Calculated properties

Task: estimate the GGA-PBE result for Sc substituting for Ba (site 1 of 2) in Ba3ZrRu2O9 (P63/mmc) (1 in 6) (remark: doubtful: the result may have an error that comes from the set-up or the analysis).
Answer: ⟨d⟩ from the doped site to its 12 NNs 2.882 Å

Task: estimate the PET-OMAD-S+D3(BJ) (machine-learned potential) result for Cd3ZnTeSe3 (Amm2).
Answer: mean atomic volume 27 Å3/atom

Q: What does r2SCAN+D3(BJ) give for a nanosheet of monoclinic ordered Mg0.5Zn0.5Cl2 (C2/m, monoclinic) (2L)?
A: The valence band maximum below the vacuum level is 8.3 eV.

Q: What does GGA-PBE give for hexagonal CaPd5 (P6/mmm, hexagonal)?
A: The D(E) averaged from about 0.4 eV below to about 0.4 eV above E_F is 0.809 states/eV per atom.

Q: What does SevenNet-l3i5 (machine-learned potential) give for Ba2S3 (I41md)?
A: The mean atomic volume is 30 Å3/atom.

Task: estimate the GGA-PBEsol result for the (001) facet of tetragonal WMo2 (I4/mmm, tetragonal) (slab thickness = 4.7 Å).
Answer: mean NN distance 2.663 Å, geometric slab thickness excluding atomic radii 2.950 Å and shortest nearest-neighbor distance 2.663 Å

Q: What does GGA-PBE give for a nitrogen atom occupying an oxygen lattice site (N_O) in orthorhombic HfZrS3O (Amm2, orthorhombic) (1 of 4 replaced)?
A: The a-axis lattice constant is 3.567 Å, the unit-cell parameter b is 8.677 Å, the length of lattice vector c is 7.690 Å, the ⟨d⟩ from the doped site to its 3 NNs is 2.053 Å and the change in cell volume per atom is 0.353 %.

Task: estimate the HSE06@PBE result for monoclinic Bi4PO4Cl (C2/m, monoclinic).
Answer: calculated min. direct gap 0.873 eV

Q: What does DFT-LDA give for the (110) surface of Ge (Ia-3) (4.9 Å film, hydrogen-capped)?
A: The excess energy per unit surface area vs. the bulk and free H2 molecules is 0.256 J/m².

Q: What does HSE06@PBE give for the (110) facet of orthorhombic BPC2 (P2221, orthorhombic) (slab thickness = 11.4 Å)?
A: The electron affinity χ is 4.4 eV.

Q: What does GGA-PBE give for a molybdenum atom occupying a tungsten lattice site (Mo_W) (next to 2 Ge and 8 Si) in orthorhombic ordered WGe0.75Si1.25 (Amm2, orthorhombic) (25% Mo doping)?
A: The D(E) averaged from about 0.4 eV below to about 0.4 eV above E_F is 0.169 states/eV per atom.

Q: What does GGA-PBE give for the (110) facet of tetragonal K2NaCl3 (I4/mmm, tetragonal) (slab thickness = 12.4 Å)?
A: The calculated min. direct gap is 4.816 eV.